First-principles data

GaPt₈ (I4/mmm, tetragonal) by GFN1-xTB (tight binding) -> lowest zone-center optical phonon frequency (negative if imaginary) 57.34 1/cm
Fe₂Pt₂Co (I4mm, tetragonal) by PBEsol -> lowest zone-center optical phonon frequency (negative if imaginary) 76.51 1/cm
Sn4S5 (I4/m), +2.4% biaxial strain in the (110) plane by HSEsol (remark: doubtful: the cells may differ in a second way, such as a distortion that only some of them made, so their differences needn't come from the stated change) -> lowest zone-center optical phonon frequency (negative if imaginary) -183.9 1/cm
BaNaTeF (P4/nmm, tetragonal) by N12 -> lowest zone-center optical phonon frequency (negative if imaginary) 55.87 1/cm, average ε∞ 4.630, orientationally averaged refractive index in the long-wavelength limit 2.152, optical anisotropy Δn (ne − no) -0.136
Ba2MgS2Cl2 (I4/mmm) by r2SCAN -> lowest zone-center optical phonon frequency (negative if imaginary) 49.79 1/cm, average ε∞ 3.727, orientationally averaged refractive index in the long-wavelength limit 1.931
SnIn₂CdAs₄ (I4̄2m, tetragonal) by PET-OMAD-S (machine-learned potential) -> lowest zone-center optical phonon frequency (negative if imaginary) 50.12 1/cm, average κL at 300 K 11.33 W/m-K, phonon thermal conductivity perpendicular to the c-axis at 300 K 11.36 W/m-K, κph ∥ c at 300 K 11.28 W/m-K, average κL at 300 K (isotopically pure) 11.48 W/m-K
HgMgSe₂ (I4̄2d, tetragonal), +2% axial strain along [001] at fixed cross-section by LDA -> lowest zone-center optical phonon frequency (negative if imaginary) 26.13 1/cm
PbSr₃O₄ (Amm2, orthorhombic), biaxially strained by +3% in the (100) plane by PBEsol -> lowest zone-center optical phonon frequency (negative if imaginary) -48.54 1/cm, average ε∞ 5.383, orientationally averaged refractive index in the long-wavelength limit 2.320